Crystal; System; Method; Remark; Result
bare (0001) face of beta-Si3N4; "O atom (in OH; bonded to H, and to Si of the surface; donating an H bond to N) of reacted acetic acid (split into C2H3O (on N and Si) and OH (on Si)), 0.67 nm⁻² coverage"; PBEsol ΔSCF on r2SCAN+rVV10 geometries; "its lab check passed, but had no case like this; the surface is metastable, as it has a lower form; other products may be lower"; core-level O 1s binding energy (from the vacuum level of the adsorbate-free surface, calibrated to one measured line) 537.38 eV
AlH(N(CH3)2)2 adsorbed on Al-terminated γ-TiAl(110); -; r2SCAN+rVV10//rev-vdW-DF2; "the same calculation in rev-vdW-DF2 missed its lab check; the slab's lower magnetic state isn't used"; "adsorption energy (negative if bound) -3.15 eV; formation energy (against Al(s), CH4(g), NH3(g) and H2(g)) 1.07 eV"
inward diffusion of C at the Ru(10-10) surface; 1.4 C atoms/nm², from its most stable site on the surface to that up to 2.15 Å deep; rev-vdW-DF2 + harmonic transition-state theory; a lower route may have been missed; "log10 of the rate constant in s⁻¹ (200 °C) 2.6; log10 of the rate constant in s⁻¹ (300 °C) 4.4; log10 of the rate constant in s⁻¹ (400 °C) 5.7"
surface-bound SiClCH3 on silicon-terminated Mo3Si(110); -; RPBE//rev-vdW-DF2; the same calculation in rev-vdW-DF2 missed its lab check; formation energy (against CH4(g), SiH4(g), HCl(g) and H2(g)) -0.73 eV